Calculated properties

Q: What does r²SCAN+U give for Na4CoTeO6 (space group P2/c, monoclinic)?
A: The mean on site force constant (Na) is 74 N/m, the mean on site force constant (Co) is 159 N/m, the mean on site force constant (Te) is 713 N/m and the mean on site force constant (O) is 195 N/m.